1. H3BOF4 (P-1), at 1.5 GPa: r2SCAN+D3(BJ) (remark: without LO-TO splitting) highest-frequency Γ mode without LO–TO splitting 3291 cm^-1
2. Be<sub>3</sub>ZnSe<sub>4</sub> (No. 215), at 7.5 GPa: LAK computed direct band gap 3.401 eV
3. LiAlS<sub>2</sub>O<sub>8</sub> (No. 12): DFT-LDA (remark: doubtful: it includes the strain energy of another functional's geometry) enthalpy of formation -2.2 eV/atom
4. ZrGa<sub>2</sub> (No. 63): r2SCAN meta-GGA (remark: without LO-TO splitting) highest-frequency Γ mode without LO–TO splitting 251 cm^-1